First-principles data

Ru2PtNiN (P4/mmm), at 10 GPa by HSE06 hybrid DFT → DOS within ~0.2 eV of E_F 0.611 states/eV per atom, arithmetic mean of the Voigt and Reuss shear moduli 124.3 GPa, Hill-averaged Young's modulus 332.7 GPa, elastic tensor component C11 619.1 GPa, elastic tensor component C12 223.4 GPa, elastic tensor component C13 238.7 GPa
hexagonal Ni3In (P6_3/mmc, #194), -1.6% uniaxial strain parallel to [0001] by HSEsol → DOS within ~0.2 eV of E_F 0.376 states/eV per atom, spin polarization near the Fermi level -29.13 %, largest atomic spin magnetic moment 0.626 Bohr magnetons
MnNi2Al (Cmmm), on the lattice of MnPt2Al by EV93 → DOS within ~0.2 eV of E_F 0.485 states/eV per atom, average band velocity magnitude at E_F 4.667 10⁵ m/s, spin polarization near the Fermi level 3.71 %, largest atomic spin magnetic moment 3.744 Bohr magnetons
orthorhombic Cu3AsS2Se2 (Fmm2, #42) by r2SCAN meta-GGA → DOS within ~0.2 eV of E_F 0.168 states/eV per atom
rhombohedral Ga5NAs3Sb (R3m, #160) by BEEF-vdW → DOS within ~0.2 eV of E_F 0.092 states/eV per atom
tetragonal Ca2ScCu4Ge3 (P-4m2, #115) by AM05 → DOS within ~0.2 eV of E_F 0.418 states/eV per atom
tetragonal VMo5Si2 (P-4m2, #115) by r2SCAN meta-GGA → DOS within ~0.2 eV of E_F 0.470 states/eV per atom
CoPtPdCu (F-43m) by TASK → DOS within ~0.2 eV of E_F 1.232 states/eV per atom, average band velocity magnitude at E_F 1.982 10⁵ m/s, spin polarization near the Fermi level -87.19 %, largest atomic spin magnetic moment 2.307 Bohr magnetons
Nb8Cu (I4/mmm) by r2SCAN meta-GGA → DOS within ~0.2 eV of E_F 1.008 states/eV per atom
cubic AuSnSb (F-43m, #216) by TASK (remark: doubtful) → DOS within ~0.2 eV of E_F 0.264 states/eV per atom
tetragonal CrRh6Au (P4/mmm, #123) by r2SCAN meta-GGA → DOS within ~0.2 eV of E_F 1.028 states/eV per atom, spin polarization near the Fermi level 24.83 %, arithmetic mean of the Voigt and Reuss shear moduli 122.7 GPa, Hill-averaged Young's modulus 313.5 GPa, elastic tensor component C11 351.7 GPa, elastic tensor component C12 185.5 GPa
trigonal YFeI (P-3m1, #164), at the lattice parameters of YGaI by r²SCAN+D3(BJ) → DOS within ~0.2 eV of E_F 0.611 states/eV per atom, spin polarization near the Fermi level -39.59 %, largest atomic spin magnetic moment 2.596 Bohr magnetons